First-principles data

[HSE06] aluminum nitride, B-Y pair (B_Al–Y_Al), charge +1, spin 1/2, about Cs symmetry, nucleus: N with 4 Al at 1.86 to 1.89 Å, 2.92 Å from the atom with the most spin, mean of 2 alike: isotropic ¹⁴N hfcc = 3.50 MHz, nitrogen-14 anisotropic hyperfine parameter (A∥ − a)/2 = 2.60 MHz, quadrupolar coupling constant C_Q for nitrogen-14 = -0.22 MHz, asymmetry parameter of the electric-field-gradient (EFG) tensor = 0.71, Voronoi spin population of the atom = 0.044 electrons, atomic s spin population ρ_s (PAW sphere) = 0.002 electrons
[r²SCAN on HSE06 geometries] gallium nitride, As-Fe pair (As_N–Fe_Ga), charge +1, spin 2, about C3v symmetry, nucleus: N with 4 Ga at 1.97 to 2.00 Å, 2.66 Å from the atom with the most spin (remark: may be spin-contaminated; in a test radical the isotropic part was over 25% off the all-electron value): isotropic ¹⁴N hfcc = 1.03 MHz, nitrogen-14 anisotropic hyperfine parameter (A∥ − a)/2 = 0.37 MHz